DFT results

LDA run on InGaSSe (space group Pmn21), (110) surface, 11.8 Å film (remark: doubtful: the cells may differ in a second way, such as a distortion that only some of them made, so their differences needn't come from the stated change) finished: ionization energy = 5.65 eV
HSE06 run on Ba2HgSbBi (space group Cmc21), (100) surface, 7.4 Å film finished: ionization energy = 3.87 eV
HSE06 run on tetragonal AgCuAl2S4 (space group I-42m, no. 121), (100)-oriented surface, 10.6 Å film finished: ionization energy = 6.65 eV
HISS+SOC run on Sr3As2 (space group Immm), (010) surface, 11.9 Å film finished: ionization energy = 3.41 eV
HSE06 run on trigonal K3Cl2I (space group P-3m1, no. 164), (11-20)-oriented surface, 11.4 Å film finished: ionization energy = 5.90 eV
HSE06 run on CaCl2-type platinum(IV) oxide, (110)-oriented surface, 6.4 Å film finished: ionization energy = 7.57 eV
r²SCAN+D3(BJ)-ATM run on trigonal RaAs2O6 (space group P-31m, no. 162), (11-20)-oriented surface, 9.9 Å film finished: ionization energy = 7.07 eV
HSE12 run on tetragonal ordered Hg0.8Zn0.2S (space group I-4m2, no. 119), (100)-oriented surface, 6.1 Å film finished: ionization energy = 6.24 eV
sX-LDA run on hexagonal lanthanum(III) bromide (space group P63/m, no. 176), (0001)-oriented surface, 6.7 Å film finished: ionization energy = 7.33 eV
LDA run on orthorhombic HgGeSe (space group Pmn21, no. 31), (110)-oriented surface, 6.6 Å film finished: ionization energy = 4.78 eV
rVV10 run on ZrSn2S6 (space group P-31m), sheet, 3 layers (remark: doubtful: the cells may differ in a second way, such as a distortion that only some of them made, so their differences needn't come from the stated change) finished: ionization energy = 6.59 eV
HSE12s run on trigonal CsGeBiBr6 (space group P312, no. 149), (11-20)-oriented surface, 14.5 Å film finished: ionization energy = 7.05 eV